{"formula": "monoclinic Sn5CdS6", "sg": "Pm, monoclinic", "case": "neutral Cd antisite on the Sn site (site 3 of 5), supercell of 24 atoms", "xc": "r2SCAN+rVV10", "average outward relaxation of the first-neighbor shell around the defect [angstrom]": 0.055, "maximum atomic displacement in the host lattice [angstrom]": 0.287}
{"formula": "orthorhombic BN", "sg": "Cmc21, orthorhombic", "case": "-3% biaxial strain in the (10-10) plane", "xc": "non-SCC DFTB (tight binding)", "theoretical largest E_g near the Fermi energy [eV]": 8.172, "theoretical E_LUMO − E_HOMO [eV]": 8.172, "experiment": "unstrained BN (hexagonal, P63/mmc): band gap = 5.97 eV (bulk)"}
{"formula": "hexagonal ordered Ge1.5Si1.5N4", "sg": "P-6, hexagonal", "case": "neutral Ge vacancy, supercell of 28 atoms", "xc": "optB86b-vdW", "total spin moment m_s of the cell [μ_B]": 3.921, "maximum local spin moment [μ_B]": 0.577}
{"formula": "Hf2Zr3S10", "sg": "C2/m", "case": "sheet, 1 layer", "xc": "PBE+D3(BJ)", "remark": "doubtful: differences from other cells or methods may come from unequal k-meshes, smearings or other settings", "conduction-band effective mass [m_e]": 0.49}